DFT results

DFT-r2SCAN predicts that tetragonal BiTi2 in I4/mmm, #139 (no spin) has a heat of formation of -0.20 eV atom⁻¹. DFT-r2SCAN gives orthorhombic Co2Pr2SiC in Immm, #71 (remark: 4f moments left out) a largest atomic magnetic moment of 0.77 μ_B, a magnetization of 0.00 T, a modulus of the electron spin polarization P(E_F) of 0.0 % and a lowest energy among non-FM spin configurations, referenced to FM of -18 meV per magnetic atom. r2SCAN+rVV10 predicts that tetragonal VCuN2 in I-42d, #122 has a volume per atom of 10.8 Å³ per atom. DFT-r2SCAN predicts that rhombohedral Au7La2Sb3 in R32, #155 (no spin) has a heat of formation of -0.55 eV atom⁻¹. DFT-PBE gives orthorhombic CuCaSr in Pnma, #62 a volume per atom of 32.3 Å³ per atom. DFT-r2SCAN gives orthorhombic Cd4LiAs3 in Imm2, #44 a volume per atom of 24.4 Å³ per atom. DFT-PBE predicts that triclinic CrNaSiO4 in P1, #1 has a largest atomic magnetic moment of 2.24 μ_B, a magnetization of 0.00 T and a lowest energy among non-FM spin configurations, referenced to FM of -127 meV per magnetic atom. DFT-PBE predicts that trigonal Li7NS2 in P-3m1, #164 has a volume per atom of 13.0 Å³ per atom. DFT-PBE gives monoclinic BeSO4·H2O in Cc, #9 a heat of formation of -1.54 eV atom⁻¹. Experimentally, BeSO4(H2O) (phase not stated) has a formation enthalpy of -361 kcal/mol (298 K). r2SCAN+rVV10 gives orthorhombic HgAuCs in Imm2, #44 a net spin moment of 0.00 Bohr magnetons per atom. DFT-r2SCAN predicts that hexagonal Ru3Hf3Ge2P in P-62m, #189 has a shear modulus of elasticity of 110 GPa and a Young's modulus of 281 GPa. DFT-r2SCAN gives monoclinic Mn2Co3Li5O10 in C2, #5 a computed E_g^dir of 0.95 eV.